DFT results

PBEsol predicts that K2Ag2TiS4 in C222, orthorhombic has a formation enthalpy of -1.01 eV atom⁻¹.
PBEsol gives BeCu2GeSe2S2 in C2, monoclinic a volume of 18.3 A^3/atom.
r2SCAN gives Ca3Al4Sn2 in P-62m an e-ph resistivity at 300 K (I ∥ ab) of 38.53 uOhm cm, a phonon resistivity ρ_ph parallel to c at T = 300 K of 18.32 uOhm cm, a dimensionless electron–phonon coupling λ_el-ph of 0.435 and an electronic MFP λ_e (T = 300 K) of 8.380 nm.
HSE06 predicts that InSnSb in P3m1, trigonal (uniaxial strain ∥ [0001]: +0.75%) has a volume of 29.6 A^3/atom.